First-principles data

an independent-particle absorption spectrum (r²SCAN, shifted to HSE06's gap) gives CaCO3 in P3221 (gap: HSE06, wavelength: 589, thickness: 500) a calculated height of the onset of absorption above the band gap of 0.05 eV, a spread of the onset of absorption between polarisations of 0.02 eV, an absorption coefficient at 589 nm of 0.00 per μm, a limiting solar efficiency of a film 500 nm thick of 0.0 %, a refractive index at 589 nm of 1.65 and a birefringence at 589 nm of 0.123. In experiments on CaCO3 (calcite), the refractive index is 1.658 (at 589 nm, one index of a birefringent crystal). In experiments on CaCO3 (calcite, R-3c), the size of the birefringence is 0.172 (at 589 nm).
DFT-r2SCAN gives Ca2LuRuO6 in Pna21 a largest atomic moment of 1.49 μB, a magnetisation of 0.00 T and a lead of parallel spins over the best other order of -54 meV per magnetic atom.
r²SCAN+rVV10 predicts that Hf3Te2 in I4/mmm has a shear modulus of 38 GPa and a Young's modulus of 93 GPa.
DFT-r2SCAN gives NaAlSe2 in I-42d a bulk modulus of 33 GPa.
rev-vdW-DF2 predicts that Sc3SbI6 in Cm has a density of 4.40 g/cm³.
DFT-PBE gives SiB2O5 in C2 a volume of 15.0 Å³/atom.
DFT-r2SCAN gives LuBe2 in Fd-3m a density of 7.57 g/cm³, an energy above competing phases of 142 meV/atom, a cohesive energy of 3.97 eV/atom and a states at Fermi level of 0.38 per eV per atom.
DFT-r2SCAN gives BaAl2O4 in P212121 an electronic permittivity by r2SCAN of 2.86.
DFT-r2SCAN gives MnNi2CuH in P4/mmm a net moment of 1.00 μB/atom.
r²SCAN+rVV10 gives Sc3SbSe6 in C2/m a net moment of 0.00 μB/atom.
DFT-r2SCAN predicts that La2Fe3O6(BO3)2 in R-3 has an energy of formation of -2.40 eV/atom.
DFT-r2SCAN gives LiThON in P3m1 a calculated band gap of 3.30 eV.